First-principles data

## CoPd₆ (C2/m)
r²SCAN results
electronic density of states near the Fermi level (within about 0.2 eV): 0.975 states/eV per atom
spin polarization near EF: -58.65 %
maximum local spin moment: 2.366 μ_B